HSE gives N on O's site next to Si on Ge's site in rutile GeO2 in P42/mnm (charge 0, spin 1/2, about C2v symmetry, nucleus: O with 3 Ge at 1.87 to 1.92 Å, 2.72 Å from the atom with the most spin, mean of 4 alike) a ¹⁷O principal hyperfine coupling constant (smallest in magnitude) of -2.90 MHz, a ¹⁷O principal hyperfine coupling constant (middle by magnitude) of -3.14 MHz, an oxygen-17 hyperfine interaction tensor eigenvalue farthest from zero of -12.1 MHz and a core contribution to the ¹⁷O Fermi contact term of 2.04 MHz.

HSE gives La on Zr's site next to a vacancy of O in HfZrO4 in Pc (polar orthorhombic phase, Hf and Zr in alternate (001) planes, charge 0, spin 1/2, on the O site with 1 Hf and 2 Zr at a mean 2.11 Å, about C1 symmetry, nucleus: O with 2 Zr at 2.11 to 2.34 Å and 2 Hf at 2.16 to 2.20 Å, 2.2 Å from the atom with the most spin) a ¹⁷O principal hyperfine coupling constant (smallest in magnitude) of -9.20 MHz, a ¹⁷O principal hyperfine coupling constant (middle by magnitude) of -9.43 MHz, an oxygen-17 hyperfine interaction tensor eigenvalue farthest from zero of -25.1 MHz and a core contribution to the ¹⁷O Fermi contact term of 3.40 MHz.

HSE gives a complex of carbon replacing oxygen and lithium in an interstitial position (C_O–Li_i) in monoclinic HfO2 (charge 0, spin 1/2, on the O site with 4 Hf at a mean 2.20 Å, about C1 symmetry, nucleus: O with 3 Hf at 2.07 to 2.17 Å and 1 Li at 2.08 Å, 2.79 Å from the atom with the most spin) a ¹⁷O principal hyperfine coupling constant (smallest in magnitude) of -5.29 MHz, a ¹⁷O principal hyperfine coupling constant (middle by magnitude) of -5.42 MHz, an oxygen-17 hyperfine interaction tensor eigenvalue farthest from zero of -14.7 MHz and a core contribution to the ¹⁷O Fermi contact term of 2.25 MHz.

HSE gives Nb on Zr's site next to Sr on Zr's site in monoclinic ZrO2 in P21/c (charge 0, spin 1/2, about C1 symmetry, nucleus: O with 2 Zr at 2.04 to 2.10 Å, 1 O at 2.09 Å and 1 Sr at 2.38 Å, with the most spin) (remark: this charge is never the stable one) a ¹⁷O principal hyperfine coupling constant (smallest in magnitude) of 30.6 MHz, a ¹⁷O principal hyperfine coupling constant (middle by magnitude) of 32.5 MHz, an oxygen-17 hyperfine interaction tensor eigenvalue farthest from zero of -231 MHz and a core contribution to the ¹⁷O Fermi contact term of 75.5 MHz.

HSE gives a complex of magnesium replacing titanium and nitrogen replacing oxygen (Mg_Ti–N_O) in anatase O2Ti (charge 0, spin 1/2, about Cs symmetry, nucleus: O with 1 N at 1.36 Å and 3 Ti at 2.06 to 2.60 Å, 1.36 Å from the atom with the most spin) a ¹⁷O principal hyperfine coupling constant (smallest in magnitude) of 17.2 MHz, a ¹⁷O principal hyperfine coupling constant (middle by magnitude) of 22.6 MHz, an oxygen-17 hyperfine interaction tensor eigenvalue farthest from zero of -139 MHz and a core contribution to the ¹⁷O Fermi contact term of 44.5 MHz.

HSE gives osmium replacing tin (Os_Sn) in cassiterite (O2Sn) (charge +3, spin 1/2, about D2h symmetry, nucleus: O with 3 Sn at 2.04 to 2.12 Å, 3.76 Å from the atom with the most spin, mean of 4 alike) a ¹⁷O principal hyperfine coupling constant (smallest in magnitude) of -5.37 MHz, a ¹⁷O principal hyperfine coupling constant (middle by magnitude) of -5.42 MHz, an oxygen-17 hyperfine interaction tensor eigenvalue farthest from zero of -15.4 MHz and a core contribution to the ¹⁷O Fermi contact term of 2.58 MHz.

HSE predicts that Ni on Y's site in cubic Y2O3 in Ia-3 (charge 0, spin 1/2, on the Y site with 6 O at a mean 2.28 Å, about Ci symmetry, nucleus: O with 1 Ni at 2.00 Å and 3 Y at 2.34 to 2.35 Å, 2.0 Å from the atom with the most spin, mean of 2 alike) has a ¹⁷O principal hyperfine coupling constant (smallest in magnitude) of -11.8 MHz, a ¹⁷O principal hyperfine coupling constant (middle by magnitude) of -12.2 MHz, an oxygen-17 hyperfine interaction tensor eigenvalue farthest from zero of 13.8 MHz and a core contribution to the ¹⁷O Fermi contact term of -8.80 MHz.

HSE gives a complex of yttrium replacing hafnium and yttrium replacing hafnium (Y_Hf–Y_Hf) in HfO4Si in I41/amd (charge 0, spin 1, about C2h symmetry, nucleus: O with 1 Si at 1.61 Å, 1 Y at 2.20 Å and 1 Hf at 2.23 Å, 2.91 Å from the atom with the most spin, mean of 4 alike) a ¹⁷O principal hyperfine coupling constant (smallest in magnitude) of -0.13 MHz, a ¹⁷O principal hyperfine coupling constant (middle by magnitude) of 0.49 MHz, an oxygen-17 hyperfine interaction tensor eigenvalue farthest from zero of -8.95 MHz and a core contribution to the ¹⁷O Fermi contact term of 2.61 MHz.

HSE predicts that a complex of aluminum replacing silicon and hydrogen in an interstitial position (Al_Si–H_i) in zircon-type O4SiZr (charge -1, spin 1/2, about C1 symmetry, nucleus: O with 1 Si at 1.60 Å and 2 Zr at 2.19 to 2.20 Å, 2.19 Å from the atom with the most spin) (remark: this charge is never the stable one) has a ¹⁷O principal hyperfine coupling constant (smallest in magnitude) of 1.32 MHz, a ¹⁷O principal hyperfine coupling constant (middle by magnitude) of 7.38 MHz, an oxygen-17 hyperfine interaction tensor eigenvalue farthest from zero of 7.83 MHz and a core contribution to the ¹⁷O Fermi contact term of 0.80 MHz.

HSE gives a complex of lithium replacing gallium and titanium replacing gallium (Li_Ga–Ti_Ga) in β-Ga2O3 (charge +2, spin 3/2, on the Ga site with 4 O at a mean 1.84 Å and the Ga site with 6 O at a mean 2.00 Å, about Cs symmetry, nucleus: O with 3 Ga at 1.86 to 1.99 Å, 4.9 Å from the atom with the most spin, mean of 2 alike) (remark: the ground state is unsure) a ¹⁷O principal hyperfine coupling constant (smallest in magnitude) of -4.37 MHz, a ¹⁷O principal hyperfine coupling constant (middle by magnitude) of -4.45 MHz, an oxygen-17 hyperfine interaction tensor eigenvalue farthest from zero of -29.9 MHz and a core contribution to the ¹⁷O Fermi contact term of 7.15 MHz.

HSE gives palladium replacing aluminum (Pd_Al) in α-Al2O3 in R-3c (charge -1, spin 1, about C3 symmetry, nucleus: O with 4 Al at 1.82 to 2.01 Å, 4.22 Å from the atom with the most spin, mean of 3 alike) a ¹⁷O principal hyperfine coupling constant (smallest in magnitude) of -1.53 MHz, a ¹⁷O principal hyperfine coupling constant (middle by magnitude) of -1.60 MHz, an oxygen-17 hyperfine interaction tensor eigenvalue farthest from zero of -2.97 MHz and a core contribution to the ¹⁷O Fermi contact term of 0.27 MHz.